Relaxed structures from a DFT study of the etch step CH3F(g) → CH3 (on 3 Ni) + F (on 3 Ni) (CH3F breaking its C-F bond) on bare Ni(111)

They can include metastable forms and reference structures, such as a clean host or a free molecule. Learned potentials proposed many of the starting structures, and made any amorphous part.

A slab (CFH3Ni64, net moment 50 μB), relaxed in r2SCAN+rVV10 with the first 32 atoms held:
69
Lattice="9.8011 0 0 -4.9006 8.488 0 0 0 20" pbc="T T F"
Ni 0 1.415 6
Ni 2.45 1.415 6
Ni 4.901 1.415 6
Ni 7.351 1.415 6
Ni -1.225 3.537 6
Ni 1.225 3.537 6
Ni 3.675 3.537 6
Ni 6.126 3.537 6
Ni -2.45 5.659 6
Ni 0 5.659 6
Ni 2.45 5.659 6
Ni 4.901 5.659 6
Ni -3.675 7.781 6
Ni -1.225 7.781 6
Ni 1.225 7.781 6
Ni 3.675 7.781 6
Ni 1.225 0.707 8.001
Ni 3.675 0.707 8.001
Ni 6.126 0.707 8.001
Ni 8.576 0.707 8.001
Ni 0 2.829 8.001
Ni 2.45 2.829 8.001
Ni 4.901 2.829 8.001
Ni 7.351 2.829 8.001
Ni -1.225 4.951 8.001
Ni 1.225 4.951 8.001
Ni 3.675 4.951 8.001
Ni 6.126 4.951 8.001
Ni -2.45 7.073 8.001
Ni 0 7.073 8.001
Ni 2.45 7.073 8.001
Ni 4.901 7.073 8.001
Ni 2.459 -0.001 9.987
Ni -1.218 2.121 9.98
Ni 1.246 2.133 10.044
Ni 3.676 2.115 9.989
Ni 6.112 2.109 10.021
Ni -2.442 4.243 9.981
Ni 0.012 4.246 9.994
Ni 2.446 4.241 9.995
Ni 4.902 4.239 9.985
Ni -3.667 6.367 9.977
Ni -1.201 6.371 10.044
Ni 1.225 6.357 9.994
Ni 3.659 6.351 10.023
Ni -4.891 8.487 9.978
Ni -0.002 8.484 9.991
Ni 2.452 8.483 9.985
Ni 3.725 3.548 11.945
Ni -3.699 7.76 11.948
Ni 1.265 7.808 11.945
Ni -0.01 1.4 11.967
Ni 2.452 1.409 12.025
Ni 4.917 1.419 12.028
Ni 7.366 1.412 11.975
Ni -1.258 3.511 11.955
Ni 1.229 3.494 12.025
Ni 6.137 3.542 11.975
Ni -2.462 5.648 11.967
Ni -0.029 5.674 12.024
Ni 2.496 5.679 12.02
Ni 4.922 5.656 11.975
Ni -1.225 7.773 12.028
Ni 3.689 7.791 11.975
F 1.223 4.942 13.429
C 3.677 0.7 13.578
H 2.792 1.211 14.011
H 4.564 1.212 14.006
H -1.221 8.165 14.009

A slab (CFH3Ni64, net moment 50.6 μB), relaxed in r2SCAN+rVV10 with the first 32 atoms held:
69
Lattice="9.8011 0 0 -4.9006 8.488 0 0 0 22.5" pbc="T T F"
Ni 0 1.415 6
Ni 2.45 1.415 6
Ni 4.901 1.415 6
Ni 7.351 1.415 6
Ni -1.225 3.537 6
Ni 1.225 3.537 6
Ni 3.675 3.537 6
Ni 6.126 3.537 6
Ni -2.45 5.659 6
Ni 0 5.659 6
Ni 2.45 5.659 6
Ni 4.901 5.659 6
Ni -3.675 7.781 6
Ni -1.225 7.781 6
Ni 1.225 7.781 6
Ni 3.675 7.781 6
Ni 1.225 0.707 8.001
Ni 3.675 0.707 8.001
Ni 6.126 0.707 8.001
Ni 8.576 0.707 8.001
Ni 0 2.829 8.001
Ni 2.45 2.829 8.001
Ni 4.901 2.829 8.001
Ni 7.351 2.829 8.001
Ni -1.225 4.951 8.001
Ni 1.225 4.951 8.001
Ni 3.675 4.951 8.001
Ni 6.126 4.951 8.001
Ni -2.45 7.073 8.001
Ni 0 7.073 8.001
Ni 2.45 7.073 8.001
Ni 4.901 7.073 8.001
Ni -1.22 2.118 9.991
Ni 1.232 2.118 9.992
Ni 3.682 2.118 9.992
Ni 6.133 2.118 9.991
Ni -2.444 4.246 10.008
Ni 0.006 4.241 9.992
Ni 2.457 4.24 9.993
Ni 4.908 4.241 9.993
Ni -3.664 6.359 10.007
Ni -1.223 6.359 10.007
Ni 1.232 6.363 9.99
Ni 3.682 6.363 9.99
Ni -4.896 8.484 9.988
Ni -2.444 8.484 9.989
Ni 0.008 8.484 9.988
Ni 2.457 8.484 9.992
Ni 0.008 1.409 11.977
Ni 2.458 1.411 11.976
Ni 4.908 1.409 11.977
Ni 7.359 1.409 11.976
Ni -1.21 3.522 11.972
Ni 1.235 3.53 11.977
Ni 3.681 3.531 11.977
Ni 6.126 3.522 11.972
Ni -2.442 5.656 12.049
Ni 0.02 5.653 11.971
Ni 2.458 5.654 11.978
Ni 4.897 5.654 11.971
Ni -3.673 7.788 11.964
Ni -1.211 7.788 11.964
Ni 1.233 7.776 11.976
Ni 3.683 7.776 11.976
F -2.448 5.583 14.339
H -1.495 7.307 14.839
H -3.288 7.365 14.838
C -2.41 6.773 15.098
H -2.42 6.481 16.146

A slab (CFH3Ni64, net moment 50.6 μB), relaxed in r2SCAN+rVV10 with the first 32 atoms held:
69
Lattice="9.8011 0 0 -4.9006 8.488 0 0 0 22.5" pbc="T T F"
Ni 0 1.415 6
Ni 2.45 1.415 6
Ni 4.901 1.415 6
Ni 7.351 1.415 6
Ni -1.225 3.537 6
Ni 1.225 3.537 6
Ni 3.675 3.537 6
Ni 6.126 3.537 6
Ni -2.45 5.659 6
Ni 0 5.659 6
Ni 2.45 5.659 6
Ni 4.901 5.659 6
Ni -3.675 7.781 6
Ni -1.225 7.781 6
Ni 1.225 7.781 6
Ni 3.675 7.781 6
Ni 1.225 0.707 8.001
Ni 3.675 0.707 8.001
Ni 6.126 0.707 8.001
Ni 8.576 0.707 8.001
Ni 0 2.829 8.001
Ni 2.45 2.829 8.001
Ni 4.901 2.829 8.001
Ni 7.351 2.829 8.001
Ni -1.225 4.951 8.001
Ni 1.225 4.951 8.001
Ni 3.675 4.951 8.001
Ni 6.126 4.951 8.001
Ni -2.45 7.073 8.001
Ni 0 7.073 8.001
Ni 2.45 7.073 8.001
Ni 4.901 7.073 8.001
Ni -1.219 2.118 9.991
Ni 1.23 2.118 9.988
Ni 3.682 2.118 9.989
Ni 6.133 2.118 9.988
Ni -2.443 4.24 9.991
Ni 0.005 4.24 9.99
Ni 2.457 4.24 9.992
Ni 4.907 4.24 9.992
Ni -3.668 6.363 9.992
Ni -1.219 6.367 10.007
Ni 1.231 6.363 9.992
Ni 3.682 6.362 9.992
Ni -4.894 8.485 9.99
Ni -2.439 8.481 10.007
Ni 0.001 8.482 10.008
Ni 2.456 8.485 9.99
Ni 0.008 1.41 11.975
Ni 2.453 1.422 11.964
Ni 4.913 1.422 11.964
Ni 7.361 1.412 11.975
Ni -1.217 3.53 11.976
Ni 1.234 3.531 11.977
Ni 3.683 3.534 11.975
Ni 6.133 3.531 11.977
Ni -2.45 5.644 11.971
Ni 0.016 5.644 11.971
Ni 2.46 5.653 11.977
Ni 4.906 5.653 11.977
Ni -3.679 7.775 11.97
Ni -1.217 7.776 12.05
Ni 1.245 7.775 11.971
Ni 3.684 7.777 11.977
F -1.207 7.685 14.339
H 2.639 0.858 14.848
H 4.424 1.025 14.845
C 3.585 0.38 15.104
H 3.614 0.085 16.151
